Calculated properties

When gaseous GaMeF⁻ (singlet, anion of: fluoro(methyl)gallium) is calculated with ωB97X-D3(BJ), the Ga–C interatomic distance is 2.088 Å, the Ga–F interatomic distance is 1.889 Å and the C–Ga–F interatomic angle is 95 degrees.
We ran r2SCAN on r2SCAN+rVV10 geometries on a surface N atom (bonded to 3 Al, and to Ti of the adsorbate; level with the adsorbate-free surface's top heavy atom; one of 2 alike) beside intact adsorbed TiCl4 on bare AlN(10-10) surface (surface concentration Γ = 1.08 nm⁻²) (remark: partly dissociated, with a bond stretched by over 18%) and found that its net Bader charge of the nitrogen atom in the ground state is -2.00 e and its net Bader charge of the core-ionized nitrogen atom, core-hole charge included is -1.61 e.
We ran r2SCAN on HSE06 geometries on the Y$_\text{Si}$ defect in diamond cubic elemental silicon (charge 0, spin 1/2, about C1 symmetry, nucleus: Si with 4 Si at 2.35 to 2.36 Å, 5.33 Å from the atom with the most spin) (remark: sensitive to the k-mesh; the isotropic part lacks core polarization) and found that its isotropic hyperfine constant a(²⁹Si) is -28.6 MHz and its anisotropic part b of the silicon-29 hyperfine interaction (where A∥ = a + 2b) is -3.22 MHz.
When the gas-phase DI channel e⁻ + IrCl(CO)$_3$ → 2e⁻ + Ir(CO)$_3$⁺ + Cl is calculated with PBE0-D3(BJ)//ωB97X-D3(BJ) (remark: not checked against measurements), the reaction threshold energy from thermochemistry at 0 K is 11.70 eV.
When the (Va$_\text{O}$–H$_\text{i}$) defect complex in monoclinic zirconium oxide (charge -2, spin 1/2, on the O site with 4 Zr at a mean 2.21 Å, about C1 symmetry, nucleus: Zr with 1 H at 2.07 Å and 6 O at 2.07 to 2.31 Å, 3.27 Å from the atom with the most spin) is calculated with r2SCAN on HSE06 geometries, the net unpaired spin inside the atomic Voronoi polyhedron is 0.098 electrons.
When polar orthorhombic (Pca21) HfO2 with La on 6.25% of the cation sites and W on 3.12% of the cation sites (stress-free, one quasi-random Hf29La2WO64 cell, lowest unconstrained path found for polarization reversal in 32 formula units) is calculated with r2SCAN meta-GGA (remark: not checked against measurements), the energy barrier to polarisation reversal, ΔE$_b$ is 37.5 meV per formula unit.
We ran RPBE on O$_2$/c-TaN(100), clean surface, distorted (molecularly adsorbed at 0.65 per nm²) (remark: the same calculation in r2SCAN+rVV10 missed its lab check; the thin slab distorts; the surface is metastable, as it has a lower form; at best metastable, as a reacted form is lower in r2SCAN+rVV10) and found that its electronic adsorption energy ΔE$_{ads}$, exothermic negative is -3.27 eV.
We ran PBEsol on r2SCAN+rVV10 geometries on a polar o-phase (Pca21) HfO$_2$ (011) film with 8 layers of metal ions and vacuum on both sides (c-axis polarization, substitution of 2 Cl for one O on both sides of the slab (1 per side, cell area 37 Å²)) (remark: not checked against measurements; includes the effect of the field from its faces' net charge; it may have no barrier to the lower form; only metastable) and found that its area-normalized excess energy ΔE/2A (average of both faces, relative to the crystal and free HCl and H$_2$O at 0 K) is 0.800 J/m^2 and its relative energy (references: monoclinic P21/c bulk, free HCl and free H$_2$O, 0 K) is 291.9 meV per cation.
We ran ωB97M-V//r2SCAN+rVV10 on the ligand transfer F* + Sn(acac)2 → acac* + SnF(acac), which hands acac to the added Al atom (originally bonded to 5 F) on α-AlF$_3$ (01-12) surface with one additional AlF$_3$ unit on it (1.92 nm² surface cell) (remark: r2SCAN+rVV10 missed its lab check on barriers; a barrierless path may exist; a lower path may exist) and found that its activation energy E$_a$, referenced to the adsorbed state is 0.10 eV, its transition-state energy relative to the separated reactants is -0.58 eV and its backward barrier from the adsorbed product state is 1.57 eV.
We ran r2SCAN-D4//ωB97X-D3(BJ) on the gas-phase dissociation Si(NC4H8) → Si + NC4H8 (ligand: pyrrolidino) (remark: not checked against measurements) and found that its bond dissociation energy at 0 K is 3.73 eV.
When the etch step (*O)SiF3 + CF4(g) → *OCF3 + SiF4(g) (CF4 breaking the last Si-O back bond; once the site has reacted with 2 HF) on (101)-oriented SiO$_2$ in the alpha-cristobalite phase with 4.9 surface F atoms per nm² (1.63 nm² surface cell) is calculated with r2SCAN+rVV10, the d(O–C) of the new bond in the product is 1.35 Å.
We ran LAK on ZrRu2 (P63/mmc) (r2SCAN structure) and found that its ρ₀λ product along a (constant mean free path approximation) is 17.0 ×10⁻¹⁶ Ω m², its ρλ along the c axis at constant λ is 12.0 ×10⁻¹⁶ Ω m² and its ρ$_{0λ}$ from the directionally averaged conductivity in the constant-mean-free-path approximation is 14.9 ×10⁻¹⁶ Ω m².
We ran ωB97M-V//ωB97X-D3(BJ) on the gas-phase dissociation TiCp(NH2)⁻ → Ti(NH2)⁻ + Cp (remark: not checked against measurements; a ground state's spin is unsure; spin-contaminated; more diffuse functions might bind the anion more; the ion is at best metastable) and found that its ΔE of dissociation at 0 K is 3.66 eV.
When one HCl molecule in hydrogenated amorphous silicon carbon nitride (SiCN:H) with 39 at.% H (model composition Si$_{36}$N$_{22}$C$_{28}$H$_{54}$) (most stable location in one simulation box, center-to-nearest-atom distance in undisturbed glass: 2.7 Å, shortest contact: H···N 1.66 Å) is calculated with PBE0-D3(BJ) on r2SCAN+rVV10 geometries (remark: not checked against measurements; the glass is a bond-switching model; for the intact gas, which may also react with the glass), the gas insertion energy E$_{ins}$ (w.r.t. the free gas, negative for binding) is -0.62 eV.
We ran ωB97X-D3(BJ) on the gas-phase oxidative addition MoBr4 + Si2H6 → Mo(SiH3)2Br4 and found that its Hirshfeld atomic charge on molybdenum in reactant 1 is 0.49 e, its length of the reacting Si–Si bond in the second reactant is 2.33 Å, its Mayer bond order of the reacting Si–Si bond in the second reactant is 0.95 and its q(Si) (Hirshfeld, reacting atom of reactant 2) is 0.2 e.
We ran r2SCAN meta-GGA on lutetium-doped wurtzite GaN (16.7% of cation sites) ((0001) film, biaxial strain ε = +1%, one Ga$_{40}$Lu$_8$N$_{48}$ quasirandom cell, lowest-lying unconstrained +P to −P path found, 48 f.u.) (remark: not checked against measurements) and found that its energy barrier to polarisation reversal, ΔE$_b$ is 90.4 meV per formula unit.
When an ordered monolayer of the thiol C11H24OS (R-SH → RS* + ½ H2, R = 11-hydroxyundecyl) on bare Cu(100) (4.51 molecules per nm², 2 per cell) is calculated with rev-vdW-DF2 (remark: not checked against measurements; without the metal adatoms that real thiolates bind), the ΔE$_{rxn}$ per molecule (vs uncoated surface + gas, negative if favourable) is -2.37 eV and the area-normalized reaction energy with respect to the uncoated substrate and the vapor (negative values favorable) is -10.7 eV/nm².
When the gas-phase dissociative ionization e⁻ + Hf(MeCp)(NMe2)3 → Hf(NMe2)3⁺ + MeCp + 2 e⁻ is calculated with PBE0-D3(BJ)//ωB97X-D3(BJ) (remark: not checked against measurements), the reaction threshold energy from thermochemistry at 0 K is 9.40 eV.
We ran DD-PBE0 on HSE06 geometries on the (N$_\text{O}$–Va$_\text{In}$) defect complex in indium gallium zinc oxide (No. 10) (Ga and Zn ordered in rows, charge 0, spin 1, on the In site with 6 O at a mean 2.19 Å and the O site with 1 Ga and 3 In at a mean 2.15 Å, about C1 symmetry, nucleus: Ga with 5 O at 1.86 to 2.09 Å, 4.49 Å from the atom with the most spin) (remark: the isotropic part lacks core polarization) and found that its gallium-69 contact hyperfine constant is -2.12 MHz and its axial hyperfine coupling constant b of ⁶⁹Ga (with A∥ = a + 2b) is 0.18 MHz.
We ran ωB97M-V//ωB97X-D3(BJ) on the gas-phase dissociative ionization e⁻ + B(CH2Ph)Cl2 → B(CH2Ph)Cl⁺ (rearranged) + Cl + 2 e⁻ (remark: not checked against measurements) and found that its reaction threshold energy from thermochemistry at 0 K is 11.39 eV.
We ran r2SCAN-D4//PBE0-D3(BJ) on the gas-phase reaction Ru(tBu-amd)2(CO)2 + H2 → RuH(tBu-amd)(CO)2 + HtBu-amd (tBu-amd: N,N'-di-tert-butylacetamidinato) (remark: not checked against measurements; oxidative addition wasn't searched) and found that its ΔH^‡ at 298 K for one step, referenced to isolated reactants is 132.1 kJ/mol.
We ran scalar-relativistic MP2 on an isolated B⁰–Kr⁰ atom pair (lowest electronic state found, relative to the separated-atom limit) (remark: not checked against measurements) and found that its pair interaction energy at an interatomic distance of 1.5 Å is 5.842 eV, its pair interaction energy at an interatomic distance of 1.6 Å is 4.128 eV, its pair interaction energy at an interatomic distance of 1.8 Å is 2.214 eV, its pair interaction energy at an interatomic distance of 2 Å is 1.258 eV, its pair interaction energy at an interatomic distance of 2.2 Å is 0.719 eV and its pair interaction energy at an interatomic distance of 2.4 Å is 0.396 eV.
When CCHCHCHC adsorbed on Ru/Si-terminated CsCl-type RuSi(110) is calculated with rev-vdW-DF2, the net Bader charge of the adsorbate is -2.03 e, the work function change upon adsorption at one adsorbate per 0.97 nm² is -0.46 eV and the top harmonic vibrational frequency of the adsorbed species is 3064 cm^-1.
We ran rev-vdW-DF2 on adsorbed CH$_2$C(C)CH on Al-terminated RuAl(100) and found that its net Bader charge of the adsorbate is -3.05 e, its work function change upon adsorption at one adsorbate per 1.07 nm² is 0.38 eV and its top harmonic vibrational frequency of the adsorbed species is 3070 cm^-1.